Relaxed structures from a DFT study of V on Si's site at the Frank partial of vacancy type in Si (Fd-3m)

They can include metastable forms and reference structures, such as a clean host or a free molecule. Learned potentials proposed many of the starting structures, and made any amorphous part.

The defect in the dipole's cell (Si615V, charge -1, net moment 2 μB), relaxed in r2SCAN:
616
Lattice="21.269 -20.057 -2.2998 19.0102 20.057 1.6686 0 0 15.3992" pbc="T T T"
Si 34.029 -6.038 -0.584
Si 34.038 -3.642 -0.609
Si 29.619 -3.216 -0.551
Si 36.272 -2.784 -0.617
Si 31.859 -7.051 -0.55
Si 22.987 -13.388 -0.361
Si 23.025 -11.036 -0.366
Si 29.713 -10.605 -0.444
Si 25.255 -10.169 -0.394
Si 25.294 -7.81 -0.394
Si 20.745 -7.293 -0.359
Si 27.482 -6.811 -0.429
Si 20.746 -4.984 -0.357
Si 27.516 -4.437 -0.409
Si 16.36 -4.16 -0.352
Si 22.947 -4.208 -0.364
Si 18.635 -1.129 -0.389
Si 18.419 -17.276 -0.337
Si 20.695 -16.524 -0.345
Si 20.729 -14.174 -0.34
Si 16.174 -13.32 -0.298
Si 16.196 -10.956 -0.292
Si 18.479 -10.338 -0.329
Si 18.504 -8.018 -0.338
Si 14.026 -6.872 -0.294
Si 14.05 -4.537 -0.333
Si 22.8 -1.924 -0.312
Si 24.91 -1.097 -0.257
Si 11.758 -9.709 -0.192
Si 11.735 -7.321 -0.163
Si 24.914 1.173 -0.188
Si 7.357 -6.05 -0.081
Si 7.393 -3.634 -0.041
Si 9.664 -2.885 -0.047
Si 2.812 -0.381 0.045
Si 27.192 1.359 0.041
Si 7.313 0.436 0.133
Si 9.555 -0.348 0.247
Si 30.761 0.337 1.143
Si 32.986 -0.436 1.227
Si 32.92 -2.872 1.328
Si 13.201 -1.36 1.266
Si 39.692 -0.377 1.307
Si 37.443 0.397 1.285
Si 30.731 -6.346 1.395
Si 30.762 -3.933 1.366
Si 15.481 -1.135 1.417
Si 30.607 2.897 1.387
Si 32.871 3.654 1.376
Si 32.91 6.075 1.414
Si 26.362 -13.266 1.538
Si 26.396 -10.891 1.526
Si 28.575 -9.892 1.488
Si 28.62 -7.506 1.485
Si 24.132 -7.141 1.538
Si 26.324 -3.859 1.533
Si 15.482 1.131 1.497
Si 28.543 7.372 1.504
Si 28.517 9.755 1.528
Si 21.846 -17.287 1.579
Si 24.107 -16.493 1.57
Si 17.31 -14.123 1.619
Si 24.132 -14.132 1.562
Si 19.587 -13.422 1.592
Si 19.621 -11.083 1.592
Si 21.877 -10.317 1.565
Si 15.107 -10.091 1.641
Si 21.903 -7.983 1.562
Si 15.111 -7.746 1.626
Si 17.402 -7.238 1.589
Si 17.429 -4.939 1.576
Si 24.135 -4.811 1.552
Si 19.649 -4.222 1.57
Si 12.976 -3.646 1.59
Si 19.634 -1.915 1.551
Si 21.779 -1.146 1.606
Si 21.743 1.156 1.65
Si 17.601 1.949 1.555
Si 26.243 4.575 1.645
Si 26.258 6.911 1.615
Si 21.777 8.043 1.645
Si 21.792 10.362 1.646
Si 24.071 10.992 1.618
Si 24.09 13.351 1.627
Si 12.833 -10.643 1.715
Si 26.099 -1.564 1.685
Si 23.886 1.918 1.721
Si 17.357 4.224 1.668
Si 23.942 4.191 1.65
Si 12.769 4.42 1.735
Si 19.553 5.003 1.657
Si 19.54 7.312 1.668
Si 14.981 7.809 1.711
Si 15.013 10.17 1.716
Si 17.24 11.046 1.686
Si 17.273 13.399 1.685
Si 19.528 14.19 1.664
Si 19.558 16.54 1.672
Si 21.831 17.294 1.663
Si 8.414 -6.99 1.829
Si 10.661 -6.364 1.787
Si 10.67 -3.946 1.835
Si 12.792 6.799 1.752
Si 10.556 10.601 1.77
Si 3.972 -3.547 1.913
Si 6.245 -2.803 1.901
Si 3.985 2.796 1.946
Si 10.69 3.143 1.931
Si 6.221 3.653 1.936
Si 6.234 6.045 1.911
Si 8.41 7.048 1.878
Si 6.193 -0.391 2.032
Si 27.71 0.14 2.047
Si 3.951 0.404 1.983
Si 10.583 0.678 2.231
Si 29.725 -0.684 2.994
Si 12.642 -0.105 3.135
Si 36.284 -2.785 3.239
Si 36.322 -0.392 3.209
Si 34.092 0.405 3.168
Si 31.872 -7.069 3.313
Si 34.038 -6.047 3.271
Si 34.056 -3.653 3.253
Si 29.599 -3.154 3.26
Si 34.02 2.819 3.283
Si 36.288 3.57 3.269
Si 29.612 3.975 3.349
Si 29.716 -10.611 3.406
Si 27.484 -6.805 3.419
Si 27.518 -4.426 3.433
Si 16.47 -1.897 3.368
Si 14.279 1.589 3.43
Si 29.616 6.397 3.396
Si 31.859 7.025 3.355
Si 18.425 -17.276 3.521
Si 20.699 -16.524 3.509
Si 20.73 -14.174 3.514
Si 22.988 -13.389 3.491
Si 23.025 -11.037 3.486
Si 18.477 -10.341 3.522
Si 25.256 -10.169 3.457
Si 18.499 -8.021 3.512
Si 25.295 -7.809 3.455
Si 20.74 -7.298 3.491
Si 20.737 -4.991 3.493
Si 14.043 -4.542 3.518
Si 16.35 -4.166 3.5
Si 22.938 -4.215 3.483
Si 22.77 -1.934 3.542
Si 18.613 -1.133 3.465
Si 18.562 1.168 3.509
Si 25.165 7.786 3.538
Si 25.166 10.129 3.531
Si 27.44 10.681 3.468
Si 16.174 -13.322 3.553
Si 16.194 -10.959 3.558
Si 14.021 -6.877 3.556
Si 24.878 -1.11 3.598
Si 20.703 1.939 3.56
Si 27.308 3.683 3.576
Si 13.972 3.867 3.633
Si 20.646 4.244 3.578
Si 16.158 4.816 3.604
Si 22.86 4.97 3.569
Si 16.15 7.146 3.626
Si 22.878 7.267 3.567
Si 18.376 7.995 3.599
Si 18.393 10.329 3.604
Si 13.871 10.893 3.646
Si 20.646 11.102 3.577
Si 13.903 13.27 3.637
Si 20.675 13.441 3.583
Si 16.128 14.142 3.614
Si 22.952 14.149 3.559
Si 16.15 16.505 3.608
Si 18.407 17.303 3.599
Si 11.756 -9.712 3.658
Si 11.731 -7.324 3.687
Si 24.851 1.157 3.686
Si 11.654 7.495 3.69
Si 11.696 9.884 3.689
Si 7.357 -6.05 3.769
Si 7.393 -3.634 3.81
Si 9.665 -2.886 3.804
Si 9.541 3.889 3.85
Si 9.553 6.316 3.801
Si 2.809 -0.381 3.897
Si 0.558 0.393 3.875
Si 27.122 1.393 3.901
Si 7.36 2.87 3.864
Si 7.314 0.436 3.981
Si 9.554 -0.35 4.094
Si 30.733 0.357 4.962
Si 13.203 -1.359 5.121
Si 32.966 -0.428 5.059
Si 30.723 -6.323 5.23
Si 30.742 -3.895 5.19
Si 32.915 -2.864 5.17
Si 39.693 -0.378 5.166
Si 37.444 0.397 5.151
Si 30.605 2.902 5.234
Si 32.873 3.654 5.225
Si 28.577 -9.892 5.335
Si 28.624 -7.505 5.328
Si 15.483 -1.136 5.279
Si 32.909 6.074 5.263
Si 28.543 7.355 5.343
Si 21.85 -17.288 5.432
Si 24.109 -16.493 5.422
Si 24.134 -14.131 5.413
Si 19.581 -13.426 5.444
Si 26.363 -13.265 5.388
Si 19.616 -11.086 5.443
Si 26.397 -10.89 5.376
Si 21.873 -10.32 5.415
Si 21.899 -7.986 5.412
Si 17.397 -7.242 5.44
Si 24.128 -7.144 5.387
Si 17.424 -4.943 5.428
Si 24.13 -4.815 5.399
Si 19.643 -4.226 5.421
Si 26.318 -3.864 5.377
Si 12.975 -3.647 5.442
Si 19.618 -1.919 5.404
Si 15.472 1.13 5.376
Si 28.518 9.744 5.373
Si 17.3 -14.128 5.472
Si 15.102 -10.096 5.491
Si 15.106 -7.751 5.476
Si 26.072 -1.573 5.534
Si 21.759 -1.148 5.461
Si 21.693 1.154 5.504
Si 17.586 1.949 5.454
Si 17.352 4.225 5.521
Si 23.931 4.198 5.493
Si 26.232 4.593 5.484
Si 19.547 5.005 5.506
Si 26.251 6.923 5.456
Si 19.538 7.313 5.52
Si 21.774 8.046 5.495
Si 21.79 10.364 5.496
Si 17.24 11.045 5.535
Si 24.07 10.992 5.461
Si 17.272 13.398 5.536
Si 24.089 13.351 5.474
Si 19.527 14.19 5.514
Si 19.557 16.54 5.522
Si 21.83 17.293 5.514
Si 12.828 -10.649 5.565
Si 10.66 -6.367 5.638
Si 23.824 1.927 5.571
Si 12.769 4.42 5.585
Si 12.791 6.8 5.602
Si 14.981 7.809 5.56
Si 15.012 10.17 5.566
Si 10.562 10.59 5.627
Si 8.415 -6.995 5.678
Si 10.669 -3.947 5.686
Si 8.411 7.045 5.728
Si 3.973 -3.549 5.762
Si 6.245 -2.803 5.751
Si 3.953 0.404 5.832
Si 3.984 2.796 5.795
Si 10.689 3.143 5.782
Si 6.221 3.653 5.785
Si 6.234 6.045 5.761
Si 6.194 -0.391 5.88
Si 27.683 0.127 5.87
Si 10.574 0.677 6.078
Si 29.701 -0.68 6.814
Si 12.625 -0.111 6.987
Si 34.047 0.399 7.024
Si 34.031 -6.04 7.121
Si 34.04 -3.647 7.102
Si 29.591 -3.143 7.102
Si 36.273 -2.785 7.089
Si 36.293 -0.392 7.063
Si 34.007 2.813 7.135
Si 36.28 3.565 7.121
Si 31.855 -7.042 7.161
Si 16.481 -1.895 7.227
Si 29.596 3.969 7.198
Si 29.608 6.39 7.246
Si 31.851 7.019 7.204
Si 22.988 -13.388 7.341
Si 23.025 -11.036 7.336
Si 29.714 -10.605 7.256
Si 25.256 -10.168 7.306
Si 25.295 -7.808 7.304
Si 20.736 -7.301 7.341
Si 27.487 -6.81 7.261
Si 20.735 -4.993 7.343
Si 27.523 -4.434 7.269
Si 22.937 -4.218 7.332
Si 18.628 -1.132 7.332
Si 14.249 1.589 7.29
Si 27.439 10.672 7.315
Si 18.42 -17.277 7.371
Si 20.696 -16.525 7.359
Si 20.73 -14.175 7.363
Si 16.157 -13.332 7.406
Si 16.185 -10.969 7.409
Si 18.47 -10.346 7.373
Si 18.494 -8.026 7.363
Si 14.019 -6.88 7.407
Si 14.045 -4.543 7.37
Si 16.353 -4.165 7.355
Si 22.754 -1.938 7.393
Si 24.852 -1.102 7.441
Si 18.607 1.169 7.391
Si 27.287 3.704 7.411
Si 20.637 4.241 7.427
Si 22.841 4.97 7.41
Si 22.872 7.268 7.417
Si 25.153 7.798 7.377
Si 25.16 10.137 7.377
Si 20.646 11.103 7.428
Si 20.675 13.442 7.433
Si 22.953 14.146 7.409
Si 11.75 -9.72 7.508
Si 11.729 -7.329 7.539
Si 24.792 1.168 7.522
Si 20.762 1.937 7.465
Si 13.971 3.87 7.486
Si 16.16 4.821 7.459
Si 16.149 7.15 7.478
Si 11.655 7.493 7.544
Si 18.376 7.997 7.452
Si 11.697 9.882 7.547
Si 18.393 10.331 7.455
Si 13.872 10.89 7.499
Si 13.905 13.266 7.494
Si 16.13 14.141 7.467
Si 16.153 16.504 7.465
Si 18.409 17.302 7.453
Si 7.357 -6.051 7.617
Si 7.392 -3.635 7.658
Si 9.664 -2.885 7.653
Si 2.813 -0.382 7.748
Si 0.565 0.393 7.727
Si 27.057 1.421 7.684
Si 7.359 2.869 7.714
Si 9.54 3.888 7.701
Si 9.553 6.315 7.652
Si 7.311 0.436 7.831
Si 9.551 -0.349 7.944
Si 30.65 0.333 8.826
Si 32.912 -0.435 8.923
Si 32.898 -2.866 9.027
Si 13.195 -1.362 8.97
Si 39.69 -0.378 9.012
Si 37.438 0.396 8.994
Si 30.71 -6.302 9.089
Si 30.714 -3.863 9.056
Si 15.474 -1.134 9.127
Si 30.573 2.867 9.08
Si 32.849 3.64 9.075
Si 32.887 6.056 9.114
Si 26.363 -13.265 9.237
Si 26.397 -10.889 9.225
Si 28.576 -9.887 9.186
Si 28.617 -7.498 9.181
Si 24.129 -7.144 9.236
Si 24.135 -4.815 9.245
Si 26.327 -3.891 9.215
Si 15.461 1.131 9.222
Si 28.525 7.348 9.188
Si 28.513 9.74 9.226
Si 21.85 -17.288 9.28
Si 24.11 -16.493 9.271
Si 17.3 -14.127 9.319
Si 24.134 -14.131 9.262
Si 19.581 -13.425 9.292
Si 19.617 -11.085 9.292
Si 21.873 -10.318 9.265
Si 15.078 -10.122 9.341
Si 21.901 -7.984 9.261
Si 15.095 -7.768 9.327
Si 17.391 -7.249 9.291
Si 17.429 -4.946 9.28
Si 19.653 -4.221 9.275
Si 12.973 -3.649 9.292
Si 19.647 -1.912 9.267
Si 26.077 -1.607 9.341
Si 21.796 -1.138 9.335
Si 17.574 1.951 9.3
Si 23.91 4.188 9.325
Si 26.191 4.629 9.305
Si 26.232 6.95 9.299
Si 21.776 8.046 9.349
Si 21.791 10.364 9.347
Si 24.071 10.99 9.314
Si 24.09 13.349 9.325
Si 12.794 -10.689 9.415
Si 21.825 1.163 9.404
Si 17.358 4.228 9.374
Si 12.768 4.42 9.437
Si 19.557 5.006 9.364
Si 19.539 7.314 9.372
Si 14.981 7.81 9.413
Si 15.014 10.171 9.418
Si 17.242 11.046 9.387
Si 17.274 13.398 9.387
Si 19.529 14.19 9.365
Si 19.559 16.539 9.374
Si 21.832 17.292 9.364
Si 8.413 -6.992 9.526
Si 10.66 -6.367 9.488
Si 10.668 -3.948 9.536
Si 24.001 1.916 9.529
Si 12.793 6.798 9.454
Si 10.554 10.607 9.476
Si 3.974 -3.55 9.613
Si 6.246 -2.803 9.601
Si 3.986 2.796 9.646
Si 10.688 3.143 9.632
Si 6.222 3.653 9.636
Si 6.235 6.045 9.61
Si 8.41 7.049 9.578
Si 6.194 -0.391 9.731
Si 27.509 0.207 9.694
Si 3.954 0.404 9.683
Si 10.572 0.678 9.928
Si 29.554 -0.646 10.698
Si 12.623 -0.111 10.837
Si 36.271 -2.784 10.937
Si 36.291 -0.393 10.905
Si 34.046 0.403 10.856
Si 31.859 -7.051 11.002
Si 34.029 -6.037 10.971
Si 34.036 -3.641 10.955
Si 29.531 -3.129 10.978
Si 33.999 2.812 10.978
Si 36.274 3.567 10.971
Si 29.483 3.86 11.035
Si 29.714 -10.605 11.104
Si 27.476 -6.814 11.117
Si 27.493 -4.441 11.139
Si 16.475 -1.896 11.071
Si 14.247 1.588 11.14
Si 29.512 6.33 11.105
Si 31.789 6.953 11.055
Si 18.421 -17.277 11.217
Si 20.697 -16.525 11.207
Si 20.73 -14.176 11.211
Si 22.988 -13.39 11.19
Si 16.157 -13.33 11.249
Si 23.024 -11.039 11.184
Si 18.478 -10.333 11.22
Si 25.254 -10.172 11.155
Si 18.513 -8.007 11.211
Si 25.289 -7.814 11.154
Si 20.76 -7.267 11.19
Si 20.782 -4.948 11.191
Si 14.045 -4.544 11.217
Si 16.353 -4.165 11.201
Si 22.995 -4.143 11.184
Si 22.898 -1.836 11.25
Si 18.619 -1.132 11.174
Si 18.6 1.169 11.225
Si 25.159 7.793 11.245
Si 25.162 10.133 11.234
Si 27.438 10.677 11.165
Si 16.189 -10.962 11.257
Si 14.02 -6.879 11.255
Si 25.027 -0.946 11.304
Si 25.528 1.353 11.273
Si 20.753 1.935 11.288
Si 27.035 3.635 11.26
Si 13.971 3.87 11.336
Si 20.66 4.242 11.281
Si 16.16 4.821 11.309
Si 22.873 4.969 11.272
Si 16.15 7.15 11.329
Si 22.876 7.267 11.27
Si 18.376 7.998 11.302
Si 18.394 10.331 11.306
Si 13.871 10.894 11.348
Si 20.647 11.103 11.279
Si 13.901 13.272 11.342
Si 20.677 13.441 11.284
Si 16.128 14.142 11.315
Si 22.954 14.146 11.26
Si 16.149 16.505 11.312
Si 18.406 17.303 11.302
Si 11.753 -9.718 11.357
Si 11.73 -7.327 11.386
Si 11.654 7.496 11.39
Si 11.695 9.885 11.389
Si 7.357 -6.051 11.468
Si 7.393 -3.635 11.509
Si 9.664 -2.886 11.503
Si 9.54 3.889 11.55
Si 9.553 6.317 11.501
Si 2.813 -0.382 11.596
Si 0.563 0.393 11.574
V 28.301 1.498 11.636
Si 7.36 2.869 11.564
Si 7.312 0.436 11.681
Si 9.551 -0.35 11.794
Si 32.902 -0.4 12.749
Si 30.604 0.316 12.737
Si 13.196 -1.363 12.818
Si 37.44 0.396 12.837
Si 30.715 -6.319 12.924
Si 30.722 -3.89 12.886
Si 32.888 -2.844 12.869
Si 39.69 -0.378 12.858
Si 32.829 3.63 12.913
Si 28.576 -9.889 13.035
Si 28.617 -7.501 13.031
Si 15.475 -1.136 12.974
Si 30.521 2.908 12.979
Si 32.883 6.053 12.962
Si 21.85 -17.287 13.128
Si 24.109 -16.493 13.12
Si 24.134 -14.132 13.111
Si 19.581 -13.424 13.138
Si 26.363 -13.265 13.087
Si 19.618 -11.084 13.139
Si 26.397 -10.89 13.075
Si 21.874 -10.316 13.112
Si 21.904 -7.982 13.11
Si 17.408 -7.231 13.138
Si 24.131 -7.14 13.087
Si 17.442 -4.932 13.123
Si 24.14 -4.81 13.105
Si 19.666 -4.211 13.116
Si 26.319 -3.858 13.089
Si 12.973 -3.65 13.14
Si 19.66 -1.904 13.096
Si 15.463 1.13 13.068
Si 21.921 1.167 13.146
Si 24.131 1.906 13.146
Si 17.577 1.95 13.138
Si 28.527 7.357 13.059
Si 28.514 9.746 13.071
Si 17.3 -14.126 13.165
Si 15.108 -10.088 13.19
Si 15.115 -7.742 13.174
Si 26.152 -1.56 13.244
Si 21.81 -1.132 13.152
Si 17.361 4.228 13.22
Si 23.932 4.181 13.205
Si 26.214 4.617 13.231
Si 19.56 5.007 13.208
Si 26.241 6.94 13.176
Si 19.54 7.314 13.221
Si 21.777 8.044 13.2
Si 21.792 10.363 13.199
Si 17.241 11.047 13.236
Si 24.072 10.989 13.169
Si 24.09 13.349 13.177
Si 17.273 13.399 13.236
Si 19.529 14.19 13.214
Si 19.558 16.54 13.222
Si 21.832 17.293 13.213
Si 12.834 -10.642 13.264
Si 10.66 -6.367 13.337
Si 12.767 4.423 13.285
Si 12.791 6.801 13.302
Si 14.98 7.811 13.261
Si 15.013 10.172 13.266
Si 10.557 10.602 13.32
Si 8.414 -6.993 13.376
Si 10.668 -3.948 13.385
Si 8.41 7.049 13.427
Si 3.973 -3.549 13.462
Si 6.246 -2.803 13.451
Si 3.954 0.404 13.533
Si 3.986 2.796 13.495
Si 10.688 3.144 13.481
Si 6.222 3.654 13.485
Si 6.235 6.046 13.46
Si 6.195 -0.391 13.582
Si 27.832 0.063 13.617
Si 10.572 0.678 13.777
Si 29.75 -0.799 14.653
Si 36.298 -0.391 14.747
Si 12.623 -0.112 14.684
Si 34.053 0.4 14.702
Si 33.994 2.812 14.826
Si 36.271 3.567 14.811
Si 16.487 -1.89 14.914
Si 29.595 4.011 14.928
Si 31.857 7.026 14.906
Si 18.652 1.172 15.033
Si 14.246 1.588 14.983
Si 29.61 6.419 14.962
Si 27.44 10.676 15.016
Si 20.822 1.936 15.065
Si 27.304 3.666 15.129
Si 20.653 4.238 15.129
Si 22.859 4.96 15.127
Si 22.881 7.26 15.118
Si 25.161 7.793 15.105
Si 25.164 10.133 15.088
Si 20.647 11.103 15.128
Si 20.676 13.442 15.133
Si 22.953 14.147 15.11
Si 18.406 17.303 15.15
Si 13.972 3.87 15.183
Si 16.161 4.822 15.155
Si 16.149 7.15 15.177
Si 11.654 7.495 15.24
Si 18.376 7.998 15.15
Si 11.695 9.884 15.238
Si 18.393 10.331 15.155
Si 13.871 10.892 15.197
Si 13.902 13.269 15.19
Si 16.128 14.142 15.164
Si 16.15 16.505 15.159
Si 0.563 0.393 15.422
Si 7.36 2.87 15.414
Si 9.54 3.889 15.4
Si 9.552 6.317 15.351
